## Ga2Al2TeSe5 (Cm)
HSE06+D3(BJ) results
hole mass (harmonic mean over directions): 0.367 m_e
highest zone-centre vibration of the computed cell: 347.9 cm⁻¹
energy of mixing from GaAlSe3 and GaAlTe3 in the Cmc21 structure: 21.93 meV/atom

## Cd₂Se₂TeZn (I4̄m2)
r2SCAN+SOC results
hole mass (harmonic mean over directions): 0.195 m_e

## CaCu₂Se₄Si (I4̄2m)
optB88-vdW results
hole mass (harmonic mean over directions): 0.730 m_e

## Ca₄GeS₅ (I4)
GGA-PBEsol results
hole mass (harmonic mean over directions): 0.610 m_e
shear modulus (Hill average): 38.46 GPa
Young's modulus (Hill average): 94.78 GPa
elastic constant C11: 130.1 GPa
elastic constant C12: 31.19 GPa

## B₂La₂O₄SSe (Cm)
r²SCAN results
remark: doubtful
hole mass (harmonic mean over directions): 0.543 m_e

## B₂NP (P3m1)
r²SCAN results
hole mass (harmonic mean over directions): 0.313 m_e

## FLiO₃Se (C2/m)
r²SCAN results
remark: doubtful
hole mass (harmonic mean over directions): 6.669 m_e

## AlCdGaSe₃Te (P1)
LDA results
hole mass (harmonic mean over directions): 0.342 m_e

## At₃KNa₂ (P3̄m1)
LDA results
hole mass (harmonic mean over directions): 0.592 m_e

## Pb5S2Se3 (I4/mmm)
mBEEF results
hole mass (harmonic mean over directions): 0.146 m_e

## Al₃In₂P₄Sb (Cm)
r2SCAN-L results
remark: doubtful
hole mass (harmonic mean over directions): 0.282 m_e

## MgPb₇SSe₇ (P3m1)
EV93 results
hole mass (harmonic mean over directions): 0.301 m_e

## CdOSZn (Cc)
SG4 results
hole mass (harmonic mean over directions): 0.240 m_e
highest zone-centre vibration of the computed cell: 473.9 cm⁻¹

## AgCuFr₂Se₄Ti (C222)
GGA-PBEsol results
hole mass (harmonic mean over directions): 0.828 m_e
shear modulus (Hill average): 17.36 GPa
Young's modulus (Hill average): 43.39 GPa
Poisson's ratio (Hill average): 0.250
longitudinal speed of sound in a polycrystal: 2.871 km/s

## Se₂SnSr (Cm)
r²SCAN results
hole mass (harmonic mean over directions): 0.155 m_e

## TlInZnSiTe4 (I222)
r²SCAN results
hole mass (harmonic mean over directions): 0.470 m_e
highest zone-centre vibration of the computed cell: 345.8 cm⁻¹

## Sr4Se3S (Pm-3m)
GGA-PBEsol results
hole mass (harmonic mean over directions): 0.414 m_e
shear modulus (Hill average): 30.39 GPa
Young's modulus (Hill average): 75.04 GPa
highest zone-centre vibration of the computed cell: 165.3 cm⁻¹
energy of mixing from SrS and SrSe in the Fm-3m structure: 10.31 meV/atom
Poisson's ratio (Hill average): 0.234

## CoKSe₂ (R3m)
BLYP results
hole mass (harmonic mean over directions): 2.753 m_e

## ClH₂LuS₂ (P2₁/m)
mBJ results
remark: doubtful
hole mass (harmonic mean over directions): 1.143 m_e

## BaSiSe3 (C2/m)
r²SCAN results
remark: doubtful
hole mass (harmonic mean over directions): 1.138 m_e

## Cd₂GeO₆Zn₃ (R3)
r²SCAN results
hole mass (harmonic mean over directions): 0.851 m_e

## AlIn₂PTe₃ (Cm)
HSE results
remark: doubtful
hole mass (harmonic mean over directions): 0.342 m_e

## AgSnGaF6 (P3)
HSE results
remark: doubtful
hole mass (harmonic mean over directions): 5.245 m_e

## CaTa₂O₆ (calcium metatantalate) (P4/mmm)
r²SCAN results
remark: doubtful
hole mass (harmonic mean over directions): 1.492 m_e

## IO₆RbSr₂ (R3̄)
r2SCAN+D4 results
hole mass (harmonic mean over directions): 2.762 m_e

## SrAl₂O₄ (strontium monoaluminate) (Ama2)
MS1 results
remark: doubtful
hole mass (harmonic mean over directions): 1.966 m_e

## AsNa₂O₄Y (P2/m)
vdW-DF2 results
hole mass (harmonic mean over directions): 1.129 m_e
shear modulus (Hill average): 51.05 GPa
Young's modulus (Hill average): 127.1 GPa
Poisson's ratio (Hill average): 0.245
longitudinal speed of sound in a polycrystal: 6.060 km/s

## AgAlSc₄Se₈ (P4̄2m)
r²SCAN results
hole mass (harmonic mean over directions): 1.182 m_e

## Hg₄MgS₄Te (Imm2)
HSE results
remark: doubtful
hole mass (harmonic mean over directions): 0.165 m_e

## Au₄Cs₃I₂Rb₃ (C2/m)
MS1 results
remark: doubtful
hole mass (harmonic mean over directions): 1.965 m_e

## Sr4BaS5 (I4/mmm)
r2SCAN+D4 results
hole mass (harmonic mean over directions): 0.581 m_e

## IrKSe₂ (R3m)
GGA-PBEsol results
hole mass (harmonic mean over directions): 0.919 m_e
shear modulus (Hill average): 32.33 GPa
Young's modulus (Hill average): 82.71 GPa
elastic constant C11: 136.2 GPa
elastic constant C12: 50.08 GPa